Simulation summary

When the reaction CHCCHCHCHC* → CHCCH* + CHCHC* on Si-terminated IrSi(011) (axes b < a < c) is calculated with rev-vdW-DF2 (remark: this method missed its lab check), the activation energy from the adsorbed reactant is 1.35 eV.
When a Zn atom (bonded to 4 O; 3.83 Å from the defect) at an O vacancy holding one H (charge +1; as H on metal; the missing O was bonded to 1 In and 2 Zn; nearest metals Zn at 2.0 Å, In at 2.1 Å, Zn at 2.3 Å, Ga at 2.8 Å and Ga at 3.0 Å) in InGaZnO4 in the amorphous phase is calculated with HSE06 on r2SCAN geometries (remark: such values missed their lab check; a learned potential made the glass), the ⁶⁷Zn quadrupole coupling constant (C_Q) is 23.7 MHz.
When the 4H polytype of SiC (P6₃mc) in which boron occupies 1.56% of the silicon sites (7.6×10²⁰ dopants per cm³) (dopants: neutral and periodic, site: hexagonal, neighbors: 4 C, lattice: undoped r2SCAN, site symmetry: 3m, SOC: off) is calculated with r2SCAN (remark: the same calculation in HSE06 missed its lab check; another form is close in energy, and other methods may prefer it), the optical hole mass with EF shifted rigidly in the undoped host bands to give the same hole count is 1.10 m_0 and the unscreened intraband plasma energy ħω_p of the dopant-free host with the Fermi level rigidly shifted to the same hole density is 0.972 eV.
We ran HSE06 on r2SCAN+rVV10 geometries on a free-standing (001) film of 6 cation layers cut from tetragonal (P42/nmc) ZrO2 (indexed on a 3.6 × 3.6 × 5.2 Å cell, with 1 × (O replaced by 2 Cl) on each face per 26 Å² cell) (remark: not checked against measurements) and found that its ΔE_bulk of the parent phase relative to the m-phase (P21/c) is 95.3 meV per cation.
When a Ga atom (with a share of the trapped electrons; neighbours O at 1.84, 1.89 and 1.96 Å; nearest metal Zn at 2.35 Å; 3.86 Å from the defect) at interstitial H (charge -1; as a hydroxyl; nearest metals Zn at 2.4 Å, Zn at 2.4 Å, Zn at 2.4 Å, Ga at 2.9 Å and Zn at 2.9 Å) in amorphous Ga-Zn oxide (Ga:Zn = 1:5) is calculated with r2SCAN (remark: not checked against measurements; a learned potential made the glass; metals trap two of the electrons, and in HSE06 such forms are almost never as stable as charge +1; without the cell's charged background, about 0.2 eV higher per unit of positive charge; with the core hole its sign may differ), the Ga 1s BE shift (initial state only) vs. mean Ga BE of the defect-free film is -0.35 eV and the ΔEB(Ga 1s, initial state) with respect to the same site in the defect-free cell is -0.89 eV.
We ran PBE0-D3(BJ)/SMD//B3LYP-D4 on the aqueous cleavage of the Si-O bond of Si(OSiH3)(OH)2-OSiH3 (a cluster model of SiO2) by water (helped by ethylenediamine) (3 further explicit waters, etchant at 1 mol/L, associative path) (remark: this method missed its lab check; the change with temperature is unreliable) and found that its log₁₀(k_TST/s⁻¹) per bond (80 °C, [etchant] = 1 M) is 3.3.
When (dimethylamino)trimethylsilane adsorbed on adsorbate-free amorphous HfO2 (at a gas pressure of 10 Pa, in a 1.19 nm² simulation cell) is calculated with transition-state theory on HSE06-D3(BJ)//r2SCAN+rVV10 (remark: not checked against measurements; one patch of a glass that a learned potential made), the log10 of the equilibrium fractional coverage by the intact molecule at 250 °C, ignoring reactions is 0.0.
When the reaction CH3OH* → CH3O* + H* on Si-terminated Mo3Si(110) is calculated with harmonic transition-state theory on RPBE//rev-vdW-DF2, the log10 of the rate constant of the forward reaction in s⁻¹ at 200 °C is 6.1, the log10 of the rate constant of the forward reaction in s⁻¹ at 300 °C is 7.3, the log10 of the rate constant of the forward reaction in s⁻¹ at 400 °C is 8.2, the log10 of the backward rate constant in site⁻¹ s⁻¹ at 300 °C and unit coverages is 3.6 and the log10 γ at 300 °C, γ = reaction probability per gas-surface collision is -8.4.
We ran r2SCAN with semicore states on an O atom (bonded to 4 In at 2.09 to 2.22 Å) in a-In–Ga–Zn–O with cation ratio In:Ga:Zn = 4:2:3 (undefected host, quenched structure no. 5) (remark: such values missed their lab check; a learned potential made the glass) and found that its nuclear quadrupole coupling constant C_Q of ¹⁷O is 2.52 MHz.
When an In atom (neighbours O at 2.14, 2.15, 2.18, 2.22 and 2.48 Å; nearest metal Zn at 2.90 Å; 5.97 Å from the defect) at an O vacancy holding one H (charge 0; as H on metal; the missing O was bonded to 3 In and 1 Zn; nearest metals Zn at 1.6 Å, In at 2.1 Å, In at 2.2 Å, In at 3.6 Å and In at 3.6 Å) in a-In–Ga–Zn–O with cation ratio In:Ga:Zn = 4:1:1 is calculated with LAK on r2SCAN geometries (remark: not checked against measurements; a learned potential made the glass; the isotropic part lacks core polarization; this form is never the stable one in HSE06), the a_iso(¹¹⁵In) is 395 MHz, the ¹¹⁵In A-tensor principal value (smallest by absolute value) is 358 MHz, the principal value of A(¹¹⁵In) with the second-largest magnitude is 359 MHz and the A_max(¹¹⁵In) (hyperfine principal value of largest magnitude) is 469 MHz.
When one Cs atom on free-standing pristine monolayer 1T-HfS2 (where it lands, in a periodic sheet of 48 atoms) is calculated with r2SCAN+rVV10 (remark: the spin state depends on the k-mesh), the ε_HOMO relative to E_vac on the atom's side is -3.70 eV and the lowest unoccupied molecular orbital (LUMO) energy with respect to the vacuum on the atom's side of the sheet is -3.63 eV.
We ran r2SCAN+rVV10 on polar orthorhombic (Pca21) ZrO2 with Mg on 3.12% of the cation sites and compensating vacancies on 1.56% of the O sites ((111) film at -1% biaxial strain, one quasi-random Zr31MgO63 cell) and found that its cell volume normalized per cation site is 33.55 Å³, its average anion off-centering along the polar direction, relative to the fluorite sites is 0.281 Å and its mean biaxial stress (tension positive) is -3.3 GPa.
When a single Mo adatom on one layer of pseudomorphic Al on Ru(0001) is calculated with transition-state theory on PBEsol with r2SCAN+rVV10's prefactor (remark: not checked against measurements; functionals disagree on its spin; the added element's arrangement is assumed), the site-to-site jump frequency per path along the easiest direction at 25 °C is 1.4e+09 s⁻¹, the site-to-site jump frequency per path along the easiest direction at 100 °C is 6.6e+09 s⁻¹, the site-to-site jump frequency per path along the easiest direction at 250 °C is 3.8e+10 s⁻¹ and the site-to-site jump frequency per path along the easiest direction at 400 °C is 1e+11 s⁻¹.
When the reaction Ti(N(CH3)2)3(Cp)* → Ti(N(CH3)2)2(Cp)* + N(CH3)2* on Al-terminated γ-TiAl(110) is calculated with RPBE//rev-vdW-DF2 (remark: this method puts whole depositions too far uphill), the reaction energy with each species adsorbed separately is -1.05 eV.
We ran RPBE//rev-vdW-DF2 on Ta(NH3)Cl4* → TaCl4* + NH3* on TaN(10-11) (ε phase, N-term.) and found that its activation energy from the adsorbed reactant is 0.88 eV.
When a regular Si-N bond near the interface of Si2N2O on Si(001) (2.2 Å into the amorphous Si2N2O from interface 1, total charge 0, reaction: Si-N + HF → Si-F + H-N) is calculated with r2SCAN (remark: one path at one site in one model; the bonds that change differ from those named; may include a change elsewhere in the stack; more than one step, with one saddle converged; not checked against measurements), the forward reaction barrier is 0.52 eV and the Ea,rev is 2.36 eV.